| compound | space group | theory | work function [eV] |
|---|---|---|---|
| PdPt3Pb4 (210) | P21/m | r2SCAN meta-GGA | 4.3 |
| Zr7N8 (0001) | R-3m | r2SCAN meta-GGA | 5.4 |